Computed values

The etch step *Ga + *NH2 + HF(g) → *Ga-F + NH3(g) (HF turning NH2 into NH3; once the site has reacted with 2 HF) on bare (10-10)-oriented GaN substrate (periodic slab with a lateral area of 0.99 nm²) was studied in r2SCAN+rVV10 (remark: not checked against measurements), where its E_ads of the reactant (negative if bound) equals -1.02 eV, its ΔE (separated reactants → separated products) equals 1.86 eV, its ΔE on going from isolated reactants to isolated products at the preferred site among those tested equals -0.01 eV and its E(adsorbed products) − E(separated reactants) equals -0.14 eV. Within RPBE//r2SCAN+rVV10, the etch step (*Ge)2(*SiCl)GeCl + HCl(g) → (*Ge)(*SiCl)GeCl2 + *GeH (HCl breaking the Ge-Ge back bond) on dimerized Si0.5Ge0.5(100)-(2×1) with all dimer atoms singly capped by chlorine (initial coordination shell of Ge: Cl at 2.16 Å, two Ge at 2.44 and 2.45 Å, Si at 2.47 Å, rupture of the 2.45 Å bond, supercell area 1.22 nm²) (remark: not checked against measurements; one random arrangement of the alloy) is found to have an E_ads of the reactant (negative if bound) of 0.06 eV and a product energy minus the sum of the isolated reactant energies of 1.04 eV. Within HSE06-D3(BJ)//r2SCAN+rVV10 with a CCSD(T) cluster correction, the etch step (*O)3Si(OH) + HF(g) → (*O)3SiF + H2O(g) (HF replacing OH) on amorphous SiO2 surface bearing 1.4 free OH groups per square nanometer (four-coordinate Si site, Si-O = 1.62/1.63/1.65/1.66 Å in the initial state, 1.62 Å bond dissociates, 1.45 nm² periodic cell) (remark: not checked against measurements; one patch of a glass that a learned potential made; one site of one small amorphous model; the surface is metastable, as it has a lower form) is found to have an E_ads of the reactant (negative if bound) of -0.39 eV, a ΔE (separated reactants → separated products) of -0.39 eV, an E(adsorbed products) − E(separated reactants) of -0.42 eV and an energy required to desorb the volatile reaction product of 0.03 eV. The reaction GeH3(g) + H* → GeH4(g) (abstraction by a radical) at a surface Si atom on 2×1-reconstructed silicon (001) surface passivated with hydrogen (periodic cell with a 2.36 nm² cross section) was studied in RPBE//r2SCAN+rVV10 (remark: not checked against measurements), where its E_ads before reaction (negative = bound) equals 0.18 eV, its ΔE_rxn (separated reactants → separated products) equals -0.25 eV, its ΔE_rxn from separated reactants to products still adsorbed on the surface equals -0.17 eV and its ΔE for desorption of the volatile product equals -0.08 eV. The reaction AsH3(g) → AsH2* + H* (dissociative adsorption; AsH2 goes to the Ga atom and H to the Ge atom) at the two atoms of one dimer (bare Ge and bare Ga) on 2×1-reconstructed clean Ge(001) (2.56 nm² slab cell) was studied in r2SCAN+rVV10 (remark: not checked against measurements; the adsorbed state is at another site), where its reactant adsorption energy (negative if bound) equals -0.76 eV. The reaction O-H* + SiH2(NHtBu)2 → O-SiH2(NHtBu)* + tBuNH2 (first ligand exchange) on α-Al2O3(0001), hydroxylated, 15.3 bridging OH groups/nm² (1.37 nm² slab cell) was studied in rev-vdW-DF2//r2SCAN+rVV10 (remark: not checked against measurements), where its reactant adsorption energy (negative if bound) equals -0.96 eV, its ΔE_rxn from the separated reactants to the separated products equals -0.63 eV, its best-site reaction energy including product desorption, from separated reactants to separated products (best of the sites found) equals -0.98 eV, its reaction energy to the adsorbed product state, referenced to the separated reactants, before desorption equals -1.20 eV and its energy cost of desorbing the gaseous product from the surface equals 0.57 eV. Within rev-vdW-DF2//r2SCAN+rVV10, the etch step (*C)3SiH + I(g) → (*C)3Si• + HI(g) (I• taking H) on 4H-SiC(0001) with a monolayer of H (one on each outermost Si atom) (periodic slab with a lateral area of 0.98 nm²) (remark: not checked against measurements; on the hexagonally stacked one of this polytype's two terraces; without the halogen atom's spin-orbit coupling) is found to have an E_ads of the reactant (negative if bound) of -0.45 eV and a ΔE (separated reactants → separated products) of 0.47 eV. Within HSE06-D3(BJ)//r2SCAN+rVV10, the ligand transfer F* + Al(C2H5)3 → C2H5* + AlF(C2H5)2, which hands C2H5 to a top Zn atom (originally bonded to 4 F and 1 O) on fluorinated ZnO(10-10) in the wurtzite structure, 11.9×10¹⁴ F/cm² (lateral cell area of 1.34 nm²) (remark: not checked against measurements; a structure isn't fully relaxed; its electronic state is in doubt; the surface is metastable, as it has a lower form) is found to have a reactant adsorption energy before reaction (negative means binding) of -1.18 eV. Within HSE06-D3(BJ)//r2SCAN+rVV10, the etch step *Zn + *OH + HF(g) → *Zn-F + H2O(g) (HF turning OH into H2O, with its F going to Zn; once the site has reacted with 1 HF) on bare amorphous InGaZnO4 surface (lateral cell area of 1.16 nm²) (remark: not checked against measurements; one patch of a glass that a learned potential made) is found to have a reactant adsorption energy before reaction (negative means binding) of -0.16 eV and an energy of the separated products relative to the separated reactants, at the most favourable site found of 0.31 eV. The reaction N-WF5* + NH3 → N-WF4(NH2)* + HF (co-reactant's ligand exchange; following N-H* + WF6 → N-WF5* + HF; the grafted W is bonded to one N of the surface; one surface proton has also moved) on β-Si3N4(0001) with 6.0 NH2 and 6.0 NH per nm² (1.50 nm² cell) was studied in r2SCAN+rVV10 (remark: not checked against measurements), where its reactant adsorption energy (negative if bound) equals -0.48 eV, its ΔE_rxn from the separated reactants to the separated products equals 0.70 eV, its best-site reaction energy including product desorption, from separated reactants to separated products (best of the sites found) equals 0.64 eV, its reaction energy to the adsorbed product state, referenced to the separated reactants, before desorption equals 0.07 eV and its energy cost of desorbing the gaseous product from the surface equals 0.63 eV. The reaction O-H* + SiMe3(NMe2) → O-SiMe3* + HNMe2 (first ligand exchange) on hydroxylated monoclinic HfO2(-111) with 2.3×10¹⁴ cm⁻² terminal and 2.3×10¹⁴ cm⁻² bridging OH groups (1.31 nm² slab cell) was studied in rev-vdW-DF2//r2SCAN+rVV10 (remark: not checked against measurements), where its reactant adsorption energy (negative if bound) equals -0.98 eV. Within RPBE//r2SCAN+rVV10, the reaction SiH4(g) → SiH3* + H* (dissociative adsorption) at the two atoms of one dimer (bare Ge and bare Ge) on clean Ge(001)-2×1, strained by −3.0% in its plane (2.41 nm² cell) (remark: not checked against measurements) is found to have a reactant adsorption energy (negative if bound) of 0.10 eV and a reaction energy with the separated reactants as the zero of energy, to the product of -0.77 eV. The reaction AsH3(g) + CH3* → AsH2* + CH4(g) (exchange with a surface group; the molecule's H atom bonds to the surface group's C atom, and the rest of the molecule stays on the surface) at a surface Ga atom on otherwise clean GaAs(001)-c(4×4)α (a neighbouring As bears H, the dimer is the middle one of its block, 1.28 nm² cell) was studied in rev-vdW-DF2//r2SCAN+rVV10 (remark: not checked against measurements), where its reactant adsorption energy (negative if bound) equals -0.43 eV, its ΔE_rxn from the separated reactants to the separated products equals -0.12 eV, its reaction energy to the adsorbed product state, referenced to the separated reactants, before desorption equals -0.26 eV and its energy cost of desorbing the gaseous product from the surface equals 0.14 eV. Within r2SCAN+rVV10, the reaction N-AlCl2* + NH3 → N-AlCl(NH2)* + HCl (co-reactant's ligand exchange; following N-H* + AlCl3 → N-AlCl2* + HCl; the grafted Al is bonded to one N and two NH2 of the surface) on AlN(10-10) surface terminated by one NH2 per top-layer Al and one H per top-layer N (0.93 nm² slab cell) (remark: not checked against measurements) is found to have a reactant adsorption energy (negative if bound) of -0.52 eV, a ΔE_rxn from the separated reactants to the separated products of 1.05 eV, a reaction energy to the adsorbed product state, referenced to the separated reactants, before desorption of -0.18 eV and an energy cost of desorbing the gaseous product from the surface of 1.23 eV. Within r2SCAN+rVV10, the ligand transfer F* + Al(CH3)3 → CH3* + AlF(CH3)2, which hands CH3 to a top Sn atom (originally bonded to 6 F) on SnF4(001) (1.65 nm² cell) (remark: not checked against measurements; its electronic state is in doubt) is found to have a reactant adsorption energy before reaction (negative means binding) of -0.76 eV. Within ωB97M-V//r2SCAN+rVV10, the etch step *TiCl2 + HCl(g) → *TiCl2-Cl + H (on 1 O) (HCl splitting its H-Cl bond) on TiO2(110) (rutile, chlorinated, terminal Cl: 2.6 nm⁻², bridging Cl: 2.6 nm⁻²) (site containing one Ti center with initial ligands O (1.83, 1.84, 1.96, 2.01 Å) and Cl (2.47, 2.50 Å), 1.15 nm² slab cell) (remark: not checked against measurements; includes the strain of a crowded layer; sensitive to the slab's thickness) is found to have a reactant adsorption energy before reaction (negative means binding) of -0.57 eV.